{"formula": "RbCd2BO3F2", "sg": "R32", "xc": "mBJ", "hole mass (harmonic mean over directions) [m_e]": 2.872}
{"formula": "monoclinic ScSbSeTe2", "sg": "Cm", "xc": "PET-MAD-S 1.6+D3(BJ) (machine-learned potential)", "formation energy [eV/atom]": -0.9}
{"formula": "monoclinic PbSnS2", "sg": "Cm", "measured": "PbSnS2 (teallite, Pnma): density 6.36 g/cm³", "xc": "PBEsol", "lattice constant a [Å]": 21.39, "lattice constant b [Å]": 4.117, "lattice constant c [Å]": 7.134, "density [g/cm³]": 6.561, "mean distance to the nearest neighbour [Å]": 2.881, "β of the conventional cell [°]": 109.5}
{"formula": "Cd3HgS4", "sg": "P3m1", "xc": "PET-OMAD-S (machine-learned potential)", "volume [Å³/atom]": 25}
{"formula": "Ti2Pt2AlP", "sg": "R3m", "xc": "PET-OMat-S (machine-learned potential)", "shear modulus (Hill average) [GPa]": 49.11, "Young's modulus (Hill average) [GPa]": 131.7, "elastic constant C11 [GPa]": 209.6, "elastic constant C12 [GPa]": 105.4, "elastic constant C13 [GPa]": 92.93, "elastic constant C33 [GPa]": 236.4}
{"formula": "trigonal AuAlTe2", "sg": "P-3m1", "xc": "optB88-vdW", "volume [Å³/atom]": 26}
{"formula": "TaWSe4", "case": "two-dimensional crystal, +0.5% uniaxial strain in its plane, at right angles to a shortest lattice vector", "xc": "PBEsol", "density of states within about 0.2 eV of the Fermi level [states/eV per atom]": 0.537}
{"formula": "RhTe", "sg": "P63/mmc", "xc": "PBEsol", "remark": "doubtful", "mean Fermi velocity [10⁵ m/s]": 5.061}
{"formula": "tetragonal CoNiIn2", "sg": "P4/mmm", "case": "-1.6% biaxial strain in the (001) plane", "xc": "MACE-MPA-0 (machine-learned potential)", "lowest optical phonon at the zone centre (negative if imaginary) [cm⁻¹]": 104.4}
{"formula": "rhombohedral ordered Sr0.5Ca0.5O", "sg": "R-3m", "case": "+2.4% uniaxial strain along [0001]", "xc": "LDA", "calculated band gap [eV]": 3.2}
{"formula": "Ti2N2O", "sg": "Cmc21", "xc": "SevenNet-0+D3(BJ) (machine-learned potential)", "lowest optical phonon at the zone centre (negative if imaginary) [cm⁻¹]": 128.1}
{"formula": "orthorhombic Ti2HfCN2", "sg": "Imm2", "xc": "PBE", "volume [Å³/atom]": 11}
{"formula": "rhombohedral SrCN2", "sg": "R-3m", "xc": "LDA", "density [g/cm³]": 5.443, "mean distance to the nearest neighbour [Å]": 2.029, "lattice constant a [Å]": 2.887, "lattice constant c [Å]": 16.19, "mean distance from the C site to its 6 nearest neighbours [Å]": 1.883}
{"formula": "rhombohedral ordered Mg0.5Hg0.5S", "sg": "R3m", "case": "-3% biaxial strain in the (0001) plane", "xc": "r²SCAN", "lowest optical phonon at the zone centre (negative if imaginary) [cm⁻¹]": 42.39}
{"formula": "rhombohedral InSbSe3", "sg": "R3m", "xc": "LDA", "formation energy [eV/atom]": -0.4}
{"formula": "tetragonal Pt2CuAl", "sg": "P4/mmm", "case": "-1.5% uniaxial strain along [110]", "xc": "PBE", "volume [Å³/atom]": 14}